Computed values

Task: estimate the PBEsol on HSE06 geometries result for a Co substitutional on Ga (CoGa) in GaN (charge +1, spin 5/2, about C3v symmetry, nucleus: Ga with 4 N at 1.93 to 1.98 Å, 3.2 Å from the atom with the most spin, mean of 6 alike).
Answer: ⁶⁹Ga quadrupole coupling constant 12.8 MHz and Voronoi atomic spin population ρ 0.016 electrons